When Ba2CaPbSe4 (P2/m) is calculated with DFT-r2SCAN, the low-frequency dielectric constant is 19.1.

We ran DFT-r2SCAN on FrBe$_{2}$BO$_{3}$F$_{2}$ (No. 155) ((0001)-plane biaxial strain: +2%, cell clamped out of plane) and found that its low-frequency dielectric constant is 5.5.

We ran DFT-PBEsol on CsK2BiF6 (R3) and found that its low-frequency dielectric constant is 6.8.

When Na$_{2}$LiTlI$_{4}$ (No. 65) (-1% isotropic strain within the (010) plane) is calculated with DFT-r2SCAN, the low-frequency dielectric constant is 13.5.

We ran DFT-PBEsol on AgLiIn$_{2}$Se$_{4}$ (No. 82) (lattice parameters set to NaLiIn$_{2}$Se$_{4}$ values) (remark: doubtful) and found that its low-frequency dielectric constant is 11.3.

We ran DFT-PBEsol on AgAl$_{2}$S$_{3}$I (No. 8) and found that its low-frequency dielectric constant is 7.6.

We ran DFT-r2SCAN on ordered Cs$_{0.5}$K$_{0.5}$AgO$_{2}$ (No. 5) and found that its low-frequency dielectric constant is 6.6.

We ran DFT-r2SCAN on Li$_{6}$PO$_{5}$Cl (No. 216) and found that its low-frequency dielectric constant is 25.6.

When MgCd2Zn3Se6 (Pmm2) is calculated with DFT-PBEsol (remark: doubtful), the low-frequency dielectric constant is 10.2.

When CaBiS$_{2}$Br (No. 12) ((010)-plane biaxial strain: +3%, cell clamped out of plane) is calculated with DFT-PBEsol, the low-frequency dielectric constant is 20.6.

When YSc$_{2}$In$_{2}$N$_{5}$ (No. 8) is calculated with DFT-r2SCAN, the low-frequency dielectric constant is 46.9.

We ran DFT-r2SCAN on Ga$_{2}$STe$_{2}$ (No. 44) (pressure: 6 GPa) and found that its low-frequency dielectric constant is 12.1.